hexagonal calcium palladium antimonide (CaPd6Sb4) [P-6m2] / r²SCAN / theoretical density: 8.98 g/cm³ / formation energy ΔEcp relative to the most competing phases: 36 meV atom⁻¹ / cohesion energy: 3.91 eV per atom / DOS at the Fermi level: 0.38 per eV per atom
tetragonal Au2CuSbTe4 [I-42m] / r2SCAN+rVV10 / theoretical density: 7.50 g/cm³ / formation energy ΔEcp relative to the most competing phases: 118 meV atom⁻¹ / cohesion energy: 3.05 eV per atom / DOS at the Fermi level: 0.37 per eV per atom
orthorhombic Ta-V-W compound TaVW [Imma] / r²SCAN / theoretical density: 14.31 g/cm³ / formation energy ΔEcp relative to the most competing phases: 12 meV atom⁻¹ / cohesion energy: 7.01 eV per atom / DOS at the Fermi level: 0.44 per eV per atom
orthorhombic SnMgAsP [I212121] / r2SCAN+rVV10 / theoretical density: 3.97 g/cm³ / formation energy ΔEcp relative to the most competing phases: 3 meV atom⁻¹ / cohesion energy: 3.37 eV per atom
monoclinic W-Mo compound W5Mo7 [P2/m] / r²SCAN / theoretical density: 13.98 g/cm³ / formation energy ΔEcp relative to the most competing phases: 6 meV atom⁻¹ / cohesion energy: 6.60 eV per atom / DOS at the Fermi level: 0.50 per eV per atom
tetragonal gadolinium nickel oxide (Gd2Ni2O5) [P4/mmm] / r²SCAN / theoretical density: 8.40 g/cm³ / formation energy ΔEcp relative to the most competing phases: 222 meV atom⁻¹ / cohesion energy: 5.87 eV per atom
hexagonal scandium copper germanide (ScCuGe) [P-62m] / r²SCAN / theoretical density: 6.23 g/cm³ / formation energy ΔEcp relative to the most competing phases: -62 meV atom⁻¹ / cohesion energy: 4.64 eV per atom / DOS at the Fermi level: 0.15 per eV per atom
triclinic strontium tungsten nitride (SrWN3) [P1] / r²SCAN / theoretical density: 7.25 g/cm³ / formation energy ΔEcp relative to the most competing phases: 52 meV atom⁻¹ / cohesion energy: 5.64 eV per atom
triclinic Zr3MgLa2Sr2O12 [P1] / r²SCAN / theoretical density: 5.76 g/cm³ / formation energy ΔEcp relative to the most competing phases: 19 meV atom⁻¹ / cohesion energy: 6.79 eV per atom
monoclinic tin molybdenum oxide (Sn3MoO6) [C2/c] / r2SCAN+rVV10 / theoretical density: 5.60 g/cm³ / formation energy ΔEcp relative to the most competing phases: 109 meV atom⁻¹ / cohesion energy: 5.06 eV per atom
Ba3Te2O9 [R-3c] / r2SCAN+rVV10 / theoretical density: 6.43 g/cm³ / formation energy ΔEcp relative to the most competing phases: 6 meV atom⁻¹ / cohesion energy: 4.90 eV per atom
tetragonal niobium nickel boride (NbNi2B2) [I4/mmm] / r²SCAN / theoretical density: 7.98 g/cm³ / formation energy ΔEcp relative to the most competing phases: 13 meV atom⁻¹ / cohesion energy: 6.18 eV per atom / DOS at the Fermi level: 0.42 per eV per atom
Mg6WN8Se [Pm] / r²SCAN / theoretical density: 4.32 g/cm³ / formation energy ΔEcp relative to the most competing phases: 148 meV atom⁻¹ / cohesion energy: 4.46 eV per atom
cubic Sc4As3S [Pm-3m] / r²SCAN / theoretical density: 4.57 g/cm³ / formation energy ΔEcp relative to the most competing phases: 4 meV atom⁻¹ / cohesion energy: 5.21 eV per atom / DOS at the Fermi level: 0.24 per eV per atom
rhombohedral rubidium molybdenum bromide (RbMoBr6) [R-3m] / r2SCAN+U+rVV10 / theoretical density: 4.33 g/cm³ / formation energy ΔEcp relative to the most competing phases: 120 meV atom⁻¹ / DOS at the Fermi level: 0.12 per eV per atom
orthorhombic bismuth thiophosphate [Ibca] / r2SCAN+rVV10 / theoretical density: 4.27 g/cm³ / formation energy ΔEcp relative to the most competing phases: -29 meV atom⁻¹ / cohesion energy: 3.45 eV per atom; vs experiment: density 4.18 g/cm³ (single crystal, directly measured density)
LuAuO2 [R-3m] / r²SCAN / theoretical density: 10.74 g/cm³ / formation energy ΔEcp relative to the most competing phases: 58 meV atom⁻¹ / cohesion energy: 5.78 eV per atom
hexagonal Zr5BSb3 [P63/mcm] / r²SCAN / theoretical density: 7.64 g/cm³ / formation energy ΔEcp relative to the most competing phases: -13 meV atom⁻¹ / cohesion energy: 5.59 eV per atom / DOS at the Fermi level: 0.31 per eV per atom
cubic barium hafnium oxide (Ba6HfO8) [Fm-3m] / r²SCAN / theoretical density: 6.02 g/cm³ / formation energy ΔEcp relative to the most competing phases: 67 meV atom⁻¹ / cohesion energy: 5.76 eV per atom
tetragonal molybdenum(III) oxide [P4/mbm] / r2SCAN+rVV10 / theoretical density: 6.01 g/cm³ / formation energy ΔEcp relative to the most competing phases: 153 meV atom⁻¹ / cohesion energy: 5.90 eV per atom / DOS at the Fermi level: 0.16 per eV per atom
In4Te3S [P63mc] / r2SCAN+rVV10 / theoretical density: 5.45 g/cm³ / formation energy ΔEcp relative to the most competing phases: 37 meV atom⁻¹ / cohesion energy: 3.12 eV per atom
cubic Cd4Te3Se [P-43m] / r2SCAN+rVV10 / theoretical density: 5.74 g/cm³ / formation energy ΔEcp relative to the most competing phases: 11 meV atom⁻¹ / cohesion energy: 2.50 eV per atom
orthorhombic yttrium telluride (Y2Te5) [Cmcm] / HSE / theoretical density: 6.44 g/cm³ / formation energy ΔEcp relative to the most competing phases: 22 meV atom⁻¹
monoclinic barium cerium(IV) phosphate [C2/m] / r²SCAN / theoretical density: 4.12 g/cm³ / formation energy ΔEcp relative to the most competing phases: 48 meV atom⁻¹ / cohesion energy: 5.99 eV per atom
monoclinic bismuth magnesium manganese oxide (Bi2MgMnO6) [C2/c] / r2SCAN+U / theoretical density: 8.30 g/cm³ / formation energy ΔEcp relative to the most competing phases: 9 meV atom⁻¹
tetragonal Mg-Pd-Pt compound MgPd2Pt5 [I4/mmm] / r2SCAN+rVV10 / theoretical density: 16.87 g/cm³ / formation energy ΔEcp relative to the most competing phases: -11 meV atom⁻¹ / cohesion energy: 5.50 eV per atom / DOS at the Fermi level: 0.83 per eV per atom
monoclinic calcium bismuth fluoride (Ca2BiF) [P21/c] / r²SCAN / theoretical density: 4.86 g/cm³ / formation energy ΔEcp relative to the most competing phases: 14 meV atom⁻¹ / cohesion energy: 4.08 eV per atom
tetradymite (Bi2Te2S) [R-3m] / rev-vdW-DF2 / theoretical density: 7.36 g/cm³ / formation energy ΔEcp relative to the most competing phases: -14 meV atom⁻¹; vs experiment: density 7.4 g/cm³ (tetradymite, specific gravity of mineral)
perovskite PbRuO3 [Pnma] / r²SCAN / theoretical density: 9.56 g/cm³ / formation energy ΔEcp relative to the most competing phases: 103 meV atom⁻¹ / cohesion energy: 4.66 eV per atom / DOS at the Fermi level: 0.27 per eV per atom
CsCl-type PdSc / r2SCAN+rVV10 / theoretical density: 7.11 g/cm³ / formation energy ΔEcp relative to the most competing phases: -69 meV atom⁻¹ / cohesion energy: 5.23 eV per atom / DOS at the Fermi level: 0.59 per eV per atom
monoclinic cesium indium iodide (CsInI2) [P21/c] / r2SCAN+rVV10 / theoretical density: 4.57 g/cm³ / formation energy ΔEcp relative to the most competing phases: 41 meV atom⁻¹ / cohesion energy: 2.70 eV per atom
tetragonal magnesium zinc telluride (MgZn4Te5) [I-4] / r²SCAN / theoretical density: 5.19 g/cm³ / formation energy ΔEcp relative to the most competing phases: 10 meV atom⁻¹ / cohesion energy: 2.55 eV per atom